Computed values

* glassy GeSe₄: r2SCAN+rVV10 (remark: a learned potential made the glass) density 4.14 g/cm^3
* glassy germanium-antimony-tellurium-selenium (5 at.% Ge, 17 at.% Sb, 32 at.% Te and 46 at.% Se): r2SCAN+rVV10 (remark: a learned potential made the glass; this method failed its lab check; its conductivities tend to be low) kAF (T = 100 K) 0.134 W m-1 K-1, kAF (T = 150 K) 0.139 W m-1 K-1, kAF (T = 200 K) 0.141 W m-1 K-1, kAF (T = 250 K) 0.142 W m-1 K-1, kAF (T = 400 K) 0.143 W m-1 K-1, kAF (T = 500 K) 0.144 W m-1 K-1